Calculated properties

According to r2SCAN, a Ga atom (bonded to 5 O; 3.28 Å from the defect) at an O vacancy with one H 2.9 Å away (charge -1; as H on metal; the missing O was bonded to 3 Ga; the metals nearest to the vacant site are Ga at 1.5 Å, Ga at 1.6 Å, Ga at 2.1 Å, Ga at 3.1 Å and Ga at 3.5 Å) in amorphous ternary oxide containing gallium and zinc in a mole ratio of 5 to 1 (remark: such values missed their lab check; a learned potential made the glass; metals trap two of the electrons) has a C_Q(⁷¹Ga) of 21.5 MHz and an EFG tensor asymmetry of 0.15.
At the r2SCAN level, a Ga atom (bonded to 4 O at 1.81 to 1.89 Å) in amorphous In-Ga oxide (In:Ga = 1:5) (defect-free, quenched sample 7) (remark: such values missed their lab check; a learned potential made the glass) shows a C_Q(⁷¹Ga) of 33.4 MHz and an EFG tensor asymmetry of 0.35.
At the HSE06 on r2SCAN geometries level, a Ga atom (bonded to 4 O at 1.81 to 1.85 Å) in amorphous ternary oxide containing gallium and zinc in a mole ratio of 2 to 1 (quenched structure 3, no defects) (remark: such values missed their lab check; a learned potential made the glass; the sign means little, as η is near 1) shows a C_Q(⁷¹Ga) of 6.0 MHz.